optB88-vdW//r²SCAN+rVV10 run on a-HfO2 (6.7 OH/nm²), reaction [C6H6N]* + HfCpCl3 → Cl* + [C6H6N]Hf(C5H5)Cl2 (HfCpCl3 = trichloro(cyclopentadienyl)hafnium) at a full inhibitor layer of aniline (bound by aniline + OH* → C6H6N* + H2O; 4.2 per nm²), less one molecule per cell,, 1.19 nm² cell (remark: not checked against measurements; from a constrained structure, not a true saddle; one patch of a glass that a learned potential made) finished: transition-state energy (relative to the separated reactants) = -0.02 eV, activation barrier (from the adsorbed state) = 0.94 eV
rev-vdW-DF2//r²SCAN+rVV10 run on clean Cu(111) surface, reaction HfCp(OMe)3 → Hf(C5H5)(OMe)2* + OMe* (HfCp(OMe)3 = (cyclopentadienyl)trimethoxohafnium) at a full inhibitor layer of acetic acid (bound by AcOH → C2H3O2* + ½ H2; 6.7 per nm²), 1.48 nm² cell (remark: not checked against measurements; the inhibitors move aside, over an unknown barrier) finished: reaction energy (from the separated reactants to the adsorbed products) = 0.33 eV